Computed values

Calculations on the Be–Zr complex (Be_Al–Zr_Al) in AlN (charge +1, spin 1/2, about C1 symmetry, nucleus: N with 3 Al at 1.88 to 1.89 Å, with the most spin) with r²SCAN on HSE06 geometries yield a quadrupole coupling eQVzz/h of ¹⁴N of 5.41 MHz and a net spin on the atom (in its Voronoi cell) of 0.732 electrons.